DFT results

Formula; Method; Zr-Si distance to the leaving ligand in the reactant [Å]; Total Wiberg-Mayer bond order to the leaving ligand; Relaxed force constant of the bond that breaks [N/m]; Bader charge on the leaving ligand in the reactant [e]; Electronic dissociation energy to unrelaxed fragments [kJ/mol]
gas-phase reaction Zr(SiH3)4 → Zr(SiH3)3 + SiH3; PBE0-D3(BJ); 2.742; 0.94; 108; -0.41; 233